## SnMnTlKI$_{6}$ in R3, keeping the TlAgMnSnI$_{6}$ lattice
r2SCAN meta-GGA results
max. atomic spin moment m$_{s}$: 4.434 μB

## Pt$_{2}$VS$_{6}$ in R$\bar{3}$, AFM, alternating (10$\bar{1}$0) planes
HSE06 hybrid DFT results
max. atomic spin moment m$_{s}$: 1.077 μB

## β-O in R$\bar{3}$m
rVV10 results
max. atomic spin moment m$_{s}$: 0.646 μB

## V$_{2}$Fe$_{2}$O$_{7}$ in C2/c
HSE12s results
max. atomic spin moment m$_{s}$: 3.463 μB

## PuKCO$_{5}$ in P6$_{3}$/mmc
mBEEF results
max. atomic spin moment m$_{s}$: 3.265 μB

## SnMnS$_{3}$ in P2$_{1}$/m, AFM, alternating (010) planes
rev-vdW-DF2 results
max. atomic spin moment m$_{s}$: 3.519 μB
total energy relative to the ferromagnetically initialized calculation: -94.47 meV per Mn atom

## MoAgCl6 in R-3, -1% uniaxial strain along [1-100]
HISS results
max. atomic spin moment m$_{s}$: 0.807 μB

## CuFe$_{3}$ in Pm$\bar{3}$m
r2SCAN meta-GGA results
max. atomic spin moment m$_{s}$: 2.844 μB

## NpBr$_{3}$ in P6$_{3}$/m, (0001) in-plane biaxial strain of +2.4%
DFT (PBEsol) results
max. atomic spin moment m$_{s}$: 3.768 μB
elastic strain energy: 3.245 meV/atom
average in-plane stress (σ$_{xx}$ + σ$_{yy}$)/2 (tensile > 0): 0.730 GPa

## RbCuMnTe2 in I-4m2
r2SCAN meta-GGA results
max. atomic spin moment m$_{s}$: 4.314 μB

## Ba2CrNbO6 in Fm-3m, +1.6% uniaxial strain along [111], other dimensions held
HSE06 hybrid DFT results
remark: not the ground state
max. atomic spin moment m$_{s}$: 2.813 μB

## FeCuBr$_{2}$I$_{2}$ in P1
WC results
max. atomic spin moment m$_{s}$: 3.434 μB